Pb6Bi3IBr2 (space group #12); DFT (r2SCAN); mass density 8.309 g/cm^3; average nearest-neighbor distance ⟨d_NN⟩ 3.235 Å; lattice parameter along the a axis 8.108 Å; unit cell dimension b 14.04 Å; cell parameter along the c axis 8.046 Å; conventional-cell β 109.7 degrees
LaLuO3 (space group P3m1), at 12 GPa; PET-OMat-S (machine-learned potential) (remark: without LO-TO splitting); highest Γ-point phonon frequency 551 cm⁻¹
ScSbO4 (space group #12); DFT (LDA) (remark: doubtful: it includes the strain energy of another functional's geometry); E_form -2.62 eV/atom
Ti2AlN (space group #166); HSEsol (remark: doubtful: it includes the strain energy of another functional's geometry); energy difference ΔE with respect to the P63/mmc phase 74.21 meV atom⁻¹
Ni3PdSi8 (space group #221); hybrid DFT (HSE06); mean atomic volume 13.7 Å³/atom
Bi3AsSe6 (space group #160); r2SCAN-L; calculated minimum vertical band gap 0.343 eV
ordered Ba0.5Sr0.25Ca0.25 (space group #216); LAK; mean density of states in a window of roughly ±0.2 eV centred on E_F 1.307 states/eV per atom
CaWSe4 (space group #88); DFT (r2SCAN); mass density 5.303 g/cm^3; average nearest-neighbor distance ⟨d_NN⟩ 2.448 Å; lattice parameter along the a axis 6.488 Å; cell parameter along the c axis 16.06 Å; mean distance between the Se site and its first-shell neighbors 2.324 Å